Computed values

## ferroelectric orthorhombic HfO2, defect pair of fluorine at the oxygen position and nitrogen at the oxygen position, charge -1, spin 1/2, on the O site with 3 Hf at a mean 2.10 Å and the O site with 4 Hf at a mean 2.18 Å, about C1 symmetry, nucleus: Hf with 7 O at 2.04 to 2.24 Å, 3.37 Å from the atom with the most spin
hybrid DFT (HSE06) results
remark: hardly checked against measurements for such a metal; this charge is never the stable one; the electron may be partly the host's own; the orbital term is left out, and may be large; the isotropic part lacks core polarization
principal component of A(¹⁷⁷Hf) with the smallest absolute value: 30.7 MHz
intermediate-magnitude principal value of the ¹⁷⁷Hf hyperfine tensor: 32.9 MHz
¹⁷⁷Hf principal hyperfine coupling constant (largest in magnitude): 34.0 MHz

## HfZrO4 in Pc, F on O's site next to W on Hf's site, polar orthorhombic phase, Hf and Zr in alternate (001) planes, charge -1, spin 1, on the O site with 2 Hf and 1 Zr at a mean 2.11 Å, about C1 symmetry, nucleus: Hf with 7 O at 2.06 to 2.21 Å, 3.18 Å from the atom with the most spin
hybrid DFT (HSE06) results
remark: hardly checked against measurements for such a metal; the isotropic part lacks core polarization
principal component of A(¹⁷⁷Hf) with the smallest absolute value: 1.18 MHz
intermediate-magnitude principal value of the ¹⁷⁷Hf hyperfine tensor: 1.58 MHz
¹⁷⁷Hf principal hyperfine coupling constant (largest in magnitude): 2.98 MHz

## HfSiO4 in I41/amd, F on O's site next to a vacancy of O, charge 0, spin 1/2, about Cs symmetry, nucleus: Hf with 7 O at 2.08 to 2.27 Å, 2.98 Å from the atom with the most spin
hybrid DFT (HSE06) results
remark: hardly checked against measurements for such a metal; this charge is never the stable one; the orbital term is left out, and may be large; the isotropic part lacks core polarization
principal component of A(¹⁷⁷Hf) with the smallest absolute value: 42.6 MHz
intermediate-magnitude principal value of the ¹⁷⁷Hf hyperfine tensor: 43.4 MHz
¹⁷⁷Hf principal hyperfine coupling constant (largest in magnitude): 50.8 MHz

## c-In2O3, defect pair of hafnium at the indium position and magnesium at the indium position, charge +1, spin 1/2, on the In site with 6 O at a mean 2.18 Å and the In site with 6 O at a mean 2.19 Å, about C1 symmetry, nucleus: Hf with 6 O at 2.04 to 2.18 Å, part of the defect, 4.98 Å from the atom with the most spin
hybrid DFT (HSE06) results
remark: the isotropic part lacks core polarization
principal component of A(¹⁷⁷Hf) with the smallest absolute value: -0.10 MHz
intermediate-magnitude principal value of the ¹⁷⁷Hf hyperfine tensor: 0.10 MHz
¹⁷⁷Hf principal hyperfine coupling constant (largest in magnitude): -0.11 MHz